Computed values

Formula & System & Method & Product-state length of the new F-Y bond [Å] & Product-state length of the new C-O bond [Å] \\
\hline
pristine bixbyite Y$_2$O$_3$(111) surface & ligand transfer O* + COF2 → O-COF* + F*, which hands F to a top Y atom (originally bonded to 5 O), lateral cell area of 1.94 nm² & r²SCAN+rVV10 & 2.67 & 1.27 \\